{"formula": "Pd2RhSc5", "sg": "Pbam, no. 55", "xc": "r²SCAN", "permittivity at 633 nm (ε1)": -3.4, "permittivity at 633 nm (ε2)": 16}
{"formula": "InRhMg2", "sg": "P4/mmm, no. 123", "xc": "r²SCAN", "permittivity at 633 nm (ε1)": -14, "permittivity at 633 nm (ε2)": 17}
{"formula": "SnSc6S4", "sg": "Cmcm, no. 63", "xc": "r²SCAN", "permittivity at 633 nm (ε1)": -5.9, "permittivity at 633 nm (ε2)": 7.3}
{"formula": "Rh2CoFe", "sg": "P4/mmm, no. 123", "xc": "r²SCAN", "permittivity at 633 nm (ε1)": -0.14, "permittivity at 633 nm (ε2)": 24}
{"formula": "Pd2CeGe2", "sg": "I4/mmm, no. 139", "xc": "r²SCAN", "permittivity at 633 nm (ε1)": -4.7, "permittivity at 633 nm (ε2)": 11}
{"formula": "ordered Zr0.5Ti0.5Zn", "sg": "P4/mmm, no. 123", "xc": "r²SCAN", "permittivity at 633 nm (ε1)": -1.2, "permittivity at 633 nm (ε2)": 23}
{"formula": "Pt6Mg5Ge", "sg": "Cmmm, no. 65", "xc": "r²SCAN", "permittivity at 633 nm (ε1)": -6.1, "permittivity at 633 nm (ε2)": 15}
{"formula": "ordered RhGa0.8Al0.2", "sg": "P4/mmm, no. 123", "xc": "r²SCAN", "permittivity at 633 nm (ε1)": 4.1, "permittivity at 633 nm (ε2)": 13}
{"formula": "C14 Laves phase Fe2Ti", "xc": "r²SCAN", "permittivity at 633 nm (ε1)": -3.0, "permittivity at 633 nm (ε2)": 34}
{"formula": "ScZrNiZn", "sg": "F-43m", "xc": "r²SCAN", "permittivity at 633 nm (ε1)": 3.5, "permittivity at 633 nm (ε2)": 10}
{"formula": "Co2Sc3Si4", "sg": "C2/m, no. 12", "xc": "r²SCAN", "permittivity at 633 nm (ε1)": 4.1, "permittivity at 633 nm (ε2)": 18}
{"formula": "Al4Ir3MgLa2", "sg": "P-4m2, no. 115", "xc": "r²SCAN", "permittivity at 633 nm (ε1)": -2.2, "permittivity at 633 nm (ε2)": 18}
{"formula": "In4Pd4Mg5", "sg": "I4/m, no. 87", "xc": "r²SCAN", "permittivity at 633 nm (ε1)": -13, "permittivity at 633 nm (ε2)": 14}
{"formula": "Pa3Fr4O10", "sg": "I4/mmm, no. 139", "xc": "r²SCAN", "permittivity at 633 nm (ε1)": 3.4, "permittivity at 633 nm (ε2)": 0.54}
{"formula": "BiNiAs", "sg": "Pmn21, no. 31", "xc": "r²SCAN", "permittivity at 633 nm (ε1)": -6.2, "permittivity at 633 nm (ε2)": 31}
{"formula": "ScAuAs2", "sg": "P4/nmm", "xc": "r²SCAN", "permittivity at 633 nm (ε1)": -2.5, "permittivity at 633 nm (ε2)": 22}